Formula  Space group  Theory  Electron band mass [m0]
Cd3MgTe2SSe  Pm  DFT (PBEsol)  0.10
HfNa2SO6  R-3  HISS+SOC  0.52
Ga4Al4P3As4Sb  Pm  r2SCAN meta-GGA  0.18
ScGaWO6  P-31c  vdW-DF3-opt1  1.10
AuNa2PO4  I-42m  r2SCAN meta-GGA  0.46
Cs3ClBr2  P-3m1  rSCAN  0.39
AlInLi2Se4  I-4  EV93  0.37
ordered ZnSe0.125Te0.875  P-4m2  TASK  0.15